Calculated properties

Calculations on Zr at the Σ5 (001) twist boundary in face-centred cubic Cu (0.64 nm² per solute atom) with PBEsol (remark: the same calculation in r2SCAN missed its lab check) yield a solute segregation energy to the lowest-energy site from a substitutional site in bulk Cu (negative if bound) of -0.80 eV.